First-principles data

[DFT-r2SCAN] one La atom incorporated in the a-SiC:H network with 42% H, charge +3, mean over cells' lowest sites (remark: this method missed its lab check; the glass is a bond-switching model): shortest La–X distance (X = any atom) = 2.17 Å
[DFT-r2SCAN] single interstitial La atom in a-SiOCN:H with 11% H, charge +1, mean over cells' lowest sites (remark: this method missed its lab check; the glass is a bond-switching model): shortest La–X distance (X = any atom) = 2.27 Å
[DFT-r2SCAN] extra La atom in amorphous fluorosilicate glass (SiOF) with 7% F, charge +3, mean over cells' lowest sites (remark: this method missed its lab check; the glass is a bond-switching model): shortest La–X distance (X = any atom) = 2.41 Å
[DFT-r2SCAN] an extra La atom in amorphous LaAlO3, charge +2, mean over cells' lowest sites (remark: this method missed its lab check; a learned potential made the glass; charge or spin leaves the guest in some cells): shortest La–X distance (X = any atom) = 2.26 Å